Computed values

Crystal & Case & Theory & Remark & Result \\
\hline
cyclic CH(SiH₂)CHCHCHCH adsorbed on Si-terminated Mo₃Si(110) & - & rev-vdW-DF2 & this method missed its lab check & ΔEf (vs. SiH₄(g), CH₄(g), H₂(g)) 4.22 eV \\
O_i in a-In-Ga-Zn-O (In:Ga:Zn = 2:1:1) & where the defect of charge 0 is a peroxide species, first O coordinated to Ga at 2.09 Å and In at 2.29 Å, second to In at 2.18 and 2.19 Å, EF at the bottom of the conduction band, with respect to 1/2 O₂ & r²SCAN & a learned potential made the glass; not checked against measurements, and a related check on crystals missed; one site in one model & defect formation energy, q = 0 0.63 eV; defect formation energy, q = -2 -0.56 eV \\
CCHCHCHC on the Si-terminated (021) facet of TiSi₂ in the C49 structure (axis convention a < c < b) & - & rev-vdW-DF2 & this method missed its lab check & formation energy ΔEf with respect to gaseous CH₄ and H₂ 5.85 eV \\
peroxide center from intrinsic hole trapping (q = +2) in amorphous indium-gallium-zinc oxide with a metal atom ratio of 1:4:1 & on atoms within a few Å of an O site at the top of the valence band, originally bonded to Ga at 1.82 Å, Zn at 2.00 Å, In at 2.12 Å, Fermi level at the conduction band minimum, against the perfect film & DD-PBE0 & a learned potential made the glass; not checked against measurements, and a related check on crystals missed; one site in one model & defect formation energy, q = +2 5.63 eV \\
CH3NHCH2 adsorbed on Ru(0001) & - & r²SCAN+rVV10//rev-vdW-DF2 & the same calculation in rev-vdW-DF2 missed its lab check & ΔEf (vs. CH₄(g), NH₃(g), H₂(g)) 0.82 eV \\
O_i in a-In-Ga-O (In:Ga = 2:1) & at a site where it rests at charge 0 as a peroxide ion, with O bonded to Ga at 1.98 Å, In at 2.30 Å, In at 2.32 Å, and O bonded to Ga at 2.13 Å, In at 2.13 Å, Fermi level at the conduction band minimum, against ½O2 & HSE06 (relaxed in HSE06) & a learned potential made the glass; not checked against measurements, and a related check on crystals missed; one site in one model & defect formation energy, q = 0 1.19 eV; defect formation energy, q = -1 0.75 eV; defect formation energy, q = -2 -0.66 eV \\
Al(C2H5)2Cp adsorbed on Al/Ir-terminated IrAl(110) & - & rev-vdW-DF2 & this method missed its lab check & formation energy (against Al(C2H5)2Cp(g)) -3.30 eV; formation energy relative to Al(s), CH₄(g) and H₂(g) 5.33 eV \\
CH3CH(CH2)CH3 adsorbed on Al/Rh-terminated RhAl(110) & - & r²SCAN+rVV10//rev-vdW-DF2 & the same calculation in rev-vdW-DF2 missed its lab check & formation energy ΔEf with respect to gaseous CH₄ and H₂ 2.52 eV \\
fluorine substituting for oxygen in amorphous gallium zinc oxide with Ga:Zn = 2:1 & O site, pre-defect bonds to Ga of 1.84/1.86/1.89 Å, EF = EC, vs. ½F₂ and ½O₂ & HSE06 (relaxed in HSE06) & a learned potential made the glass; not checked against measurements; one site in one model & defect formation energy, q = +1 0.72 eV \\
CH3N(CH)CH2CN(CH2)CH3 adsorbed on Co(0001) & - & RPBE//rev-vdW-DF2 & the same calculation in rev-vdW-DF2 missed its lab check & ΔEf (vs. CH₄(g), NH₃(g), H₂(g)) 9.96 eV \\
interstitial O near the interface of amorphous SiO2 on amorphous InGaZnO4 & 1.6 Å into the amorphous SiO2 from interface 2, bonded to 2 O at charge +2, bonded to 2 Si at charge -2, Fermi level at the VBM of amorphous InGaZnO4, against O2 molecules & HISS & one site in one model; its depth differs with its charge; not checked against measurements & formation energy (q = +2) 1.65 eV; formation energy (q = +1) 1.25 eV \\
Ti(CH3C(CH2)CH3)CpCl2 adsorbed on Al-terminated Al3Ti(110) & - & optB88-vdW//rev-vdW-DF2 & the same calculation in rev-vdW-DF2 missed its lab check; some starts fell apart, so it may be short-lived & formation energy relative to Ti(s), CH₄(g), HCl(g) and H₂(g) 4.16 eV \\
O_i in a-In-Ga-Zn-O (In:Ga:Zn = 2:1:3) & at a site where it rests at charge 0 as a peroxide ion, with O bonded to In at 2.16 Å, In at 2.25 Å, In at 2.29 Å, and O bonded to Zn at 2.07 Å, Zn at 2.10 Å, Fermi level at the conduction band minimum, against ½O2 & HSE06 & a learned potential made the glass; not checked against measurements, and a related check on crystals missed; one site in one model; includes a lasting rearrangement of the glass & defect formation energy, q = -2 -0.54 eV \\
c-C(CH₂CH₃)CH₂CH₂CH₂CH₂CH₂/Mo(111) & - & r²SCAN+rVV10//rev-vdW-DF2 & the same calculation in rev-vdW-DF2 missed its lab check & formation energy ΔEf with respect to gaseous CH₄ and H₂ 5.35 eV \\
O_i in a-In-Ga-Zn-O (In:Ga:Zn = 4:1:1) & peroxide configuration when the defect charge is 0, one O coordinated by Zn (2.04 Å) and two In (2.20, 2.46 Å), the other by two In (2.10, 2.35 Å), Fermi energy at the conduction band edge, relative to ½O₂ & HSE06 (relaxed in HSE06) & a learned potential made the glass; not checked against measurements, and a related check on crystals missed; one site in one model & defect formation energy, q = 0 1.05 eV; defect formation energy, q = -1 0.74 eV; defect formation energy, q = -2 -0.50 eV \\
BN on Si-terminated NbSi₂(10-12) & - & rev-vdW-DF2 & this method missed its lab check & ΔEf (vs. BH₃(g), NH₃(g), H₂(g)) -1.50 eV \\
nitrogen incorporated in place of oxygen in the amorphous InGaZnO₄ network & EF = E_CBM, chemical potentials from ½N₂ and ½O₂, O site with bonds of 1.89 Å to Ga, 2.07 and 2.15 Å to Zn and 2.13 Å to In before substitution & HSE06 (relaxed in HSE06) & a learned potential made the glass; not checked against measurements, and a related check on crystals missed; one site in one model & defect formation energy, q = +1 5.31 eV; defect formation energy, q = 0 4.65 eV; defect formation energy, q = -1 4.00 eV \\
Hf(HN(CH₃)₂)(NH)/HfN(100) (Hf/N-terminated) & - & r²SCAN+rVV10//rev-vdW-DF2 & the same calculation in rev-vdW-DF2 missed its lab check; the program warned about an electronic state & formation energy relative to Hf(s), CH₄(g), NH₃(g) and H₂(g) 0.59 eV \\
nitrogen substituting for oxygen in amorphous indium zinc oxide with In:Zn = 2:1 & O site originally coordinated by Zn (2.09 Å) and three In (2.15, 2.17, 2.21 Å), EF at the CBM, referenced to ½N₂ and ½O₂ & HSE06 & a learned potential made the glass; not checked against measurements, and a related check on crystals missed; a single hole may be bound too weakly; one site in one model & defect formation energy, q = 0 4.67 eV \\
Co(tmeda)Cl adsorbed on Co/Si-terminated CoSi(100) precovered with 15.4 Si per nm² & 1.56 nm² cell, tmeda: tetramethylethylenediamine & RPBE//rev-vdW-DF2 & the same calculation in rev-vdW-DF2 missed its lab check on clean surfaces; the surface itself rearranges; an adsorbed state may be short-lived; the layer is metastable & ΔE_form, energy zero set by solid Co and CH₄, NH₃, HCl and H₂ gases 6.40 eV \\
Cl_i in a-In-Ga-Zn-O (In:Ga:Zn = 4:2:3) & at a site where it rests at charge -1 as a chloride ion, with Cl bonded to Zn at 2.56 Å, In at 2.60 Å, Zn at 2.82 Å, In at 2.98 Å, Fermi level at the conduction band minimum, against ½Cl2 & r²SCAN & a learned potential made the glass; not checked against measurements; one site in one model; includes a lasting rearrangement of the glass & defect formation energy, q = -1 -0.24 eV \\
Mo(HCl)(NH)Cl adsorbed on Mo/N-terminated β-Mo2N(001) & - & RPBE//rev-vdW-DF2 & the same calculation in rev-vdW-DF2 missed its lab check; some starts fell apart, so it may be short-lived & formation energy relative to Mo(s), HCl(g), NH₃(g) and H₂(g) -0.85 eV \\
an O vacancy holding one H in amorphous In-Zn oxide (In:Zn = 1:3) & mean over sites, Fermi level at the conduction band minimum, against ½O2 and ½H2 & HSE06 (relaxed in HSE06) & a learned potential made the glass; not checked against measurements & defect formation energy, q = +1 2.87 eV \\
H_i near the interface of Al₀.₂₅Ga₀.₇₅As grown pseudomorphically on GaAs(001) & 5.6 Å into the Al0.25Ga0.75As from interface 1, bonded to 1 As + 1 Ga at charge +1, bonded to 1 Al at charge -1, Fermi level at the VBM of GaAs, against H2 molecules & HSE06 & one site in one model; not checked against measurements & formation energy (q = +1) 0.83 eV; formation energy (q = 0) 2.02 eV; formation energy (q = -1) 2.19 eV \\
F_i in a-Ga-Zn-O (Ga:Zn = 1:1) & site of a three-coordinate fluoride anion at charge -1, F bound to two Zn atoms at 1.96 and 2.22 Å and one Ga at 1.98 Å, Fermi energy at the conduction band edge, with respect to ½F₂ & HSE06 & a learned potential made the glass; not checked against measurements; one site in one model & defect formation energy, q = -1 -3.18 eV \\
CH3C(C)CH2 adsorbed on Al/Ni-terminated NiAl(110) & - & optB88-vdW//rev-vdW-DF2 & the same calculation in rev-vdW-DF2 missed its lab check & formation energy ΔEf with respect to gaseous CH₄ and H₂ 4.35 eV \\
fluorine substituting for oxygen in amorphous indium gallium oxide with In:Ga = 1:1 & on a fourfold O site with Ga (1.82, 2.01 Å) and In (2.16, 2.20 Å) neighbors in the pristine host, Fermi energy at the conduction band edge, with respect to ½F₂ and ½O₂ & DD-PBE0 & a learned potential made the glass; not checked against measurements; one site in one model & defect formation energy, q = +1 -0.49 eV; defect formation energy, q = -1 0.80 eV \\
molecular N₂ interstitial defect in a-Ga₂O₃ & site: beside a void, form at q = 0: N₂ molecule, metal bonds: none on either N, EC − EF = 0 eV, reference: N₂(g) & HSE06 (relaxed in HSE06) & a learned potential made the glass; not checked against measurements; without dispersion; one site in one model & defect formation energy, q = 0 1.22 eV \\
oxygen vacancy near the interface of (0001)-oriented GaN with HfO₂ & 2.5 Å inside the a-HfO₂ layer, measured from interface 1 with the Ga-face (0001) of GaN, site bonded to 3 Hf atoms, with the Fermi level at the GaN VBM and the O₂ molecule as the chemical-potential reference & HISS & one site in one model; a lower structure may be missing; not checked against measurements & formation energy (q = +2) -2.49 eV \\
cyclo[CCHCHCHCH] adsorbed on Rh(111) precovered with 4.0 CO per nm² & slab cell with a surface area of 1.01 nm² & optB88-vdW//rev-vdW-DF2 & the same calculation in rev-vdW-DF2 missed its lab check on clean surfaces & formation energy ΔEf with respect to gaseous CH₄ and H₂ 4.70 eV; ΔE_ads relative to the clean surface (positive = weaker adsorption) -0.19 eV \\
AlH₃I adsorbate on γ-phase TiAl(110) with Al termination & - & r²SCAN+rVV10//rev-vdW-DF2 & the same calculation in rev-vdW-DF2 missed its lab check; a bond is so stretched that an adsorbate may be little more than its pieces; the slab's lower magnetic state isn't used & formation energy relative to Al(s), HI(g) and H₂(g) -2.80 eV \\
cyclic CCHCHCHCH adsorbed on Si-terminated CoSi₂(111) & - & r²SCAN+rVV10//rev-vdW-DF2 & the same calculation in rev-vdW-DF2 missed its lab check & formation energy ΔEf with respect to gaseous CH₄ and H₂ 6.26 eV \\